Simulation summary

1. ZnGeAsP (I2_12_12_1): r²SCAN ΔH_f -0.3 eV per atom
2. KNaCl2 (Imma): r²SCAN ΔH_f -2.1 eV per atom
3. Bi2FeCrO6 (R3): r²SCAN ΔH_f -1.6 eV per atom
4. Nb4AgLaO12 (P2): r²SCAN ΔH_f -2.8 eV per atom